We ran r2SCAN+rVV10 on the 180° ferroelectric domain wall parallel to (010) in the polar orthorhombic (Pca2_1) phase of HfO₂ (with the tetragonal pattern reversed and the polar layers in register, which is locally Pbca, strained across the polar axis by +3% along a and 0% along b) and found that its mean bond length of Hf (inside a domain) is 2.160 Å, its mean bond length of Hf (at the wall) is 2.157 Å and its mean bond length of Hf (at the moving wall's transition state) is 2.148 Å.